| Crystal | Case | Theory | Remark | Result |
|---|---|---|---|---|
| C on Hf's site near the interface of monoclinic HfO2(001) on amorphous SiO2 | 0.4 Å into the monoclinic HfO2 from interface 2, at a site bonded to 7 O | HSE06 hybrid DFT | one site in one model; includes a wider rearrangement of the stack; this method missed its lab check | Hubbard U of the defect level, U_eff, with q = 0 as the middle charge state 4.46 eV |
| near-interface V_Si at SiO$_2$/relaxed Si$_{0.5}$Ge$_{0.5}$(001) | 8.9 Å from interface 2 on the Si$_{0.5}$Ge$_{0.5}$ side, at a site with 2 Ge and 2 Si nearest neighbours | TASK | one site in one model; a nearby site is lower; a lower state of another sort isn't counted; not converged with the cell's size; the same calculation in HSE06 missed its lab check | Hubbard U of the defect level, U_eff, with q = -2 as the middle charge state 0.82 eV |